Calculated properties

Calculations on tetragonal K4NpF10 (I4/m, no. 87) with DFT (r2SCAN) yield a local magnetic moment on Np of 1.23 Bohr magnetons.

Calculations on CaCo(SeO4)2 (R-3) with r2SCAN+U yield a local magnetic moment on Co of 2.65 Bohr magnetons.